{"formula": "F-terminated m-HfO2(-111) (18.3 F nm⁻²)", "case": "surface F atom (bonded to Hf; 0.5 Å below the adsorbate-free surface's top heavy atom) beside intact adsorbed dicobalt hexacarbonyl tert-butylacetylene, coverage 0.76 per nm²", "xc": "HSE06 ΔSCF on r2SCAN+rVV10 geometries", "remark": "its lab check passed, but had no case like this; the surface is metastable, as it has a lower form; a bond of the surface opens; less sure, as electrons probably drifted into a level that the hole pulls down", "BE(F 1s) relative to E_vac of the surface prior to adsorption (single-line experimental calibration) [eV]": 691.08}